Computed values

LaIrPb2 (Cmcm)
functional: PET-OMat-S (machine-learned potential)
volume: 27.6 Å³/atom